- Ru2Rh(001) slab (#15), slab thickness = 10.6 Å: DFT-PBE work function φ 5.2 eV
- Fe2Ni (I4/mmm): DFT-PBEsol density of electronic states g(E) within roughly 0.2 eV on either side of the Fermi level 0.818 states/eV per atom, average electron speed at the Fermi level 3.590 10⁵ m/s, spin polarisation near the Fermi level -32.14 %, highest spin magnetic moment among all atomic sites 2.528 μ_B
- MgZn5S2Se3Te (#6): DFT (r2SCAN) ρ_calc 4.671 g cm⁻³, mean nearest-neighbour (NN) spacing 2.413 Å, lattice parameter along the a axis 6.950 Å, lattice parameter b 4.033 Å, cell length c 9.891 Å, conventional unit-cell parameter β 90.00 deg
- tungsten sulfide selenide (WSeS) (#12), two-dimensional (2D) nanosheet, 3 layers thick: HSE06@PBE ionization energy 5.1 eV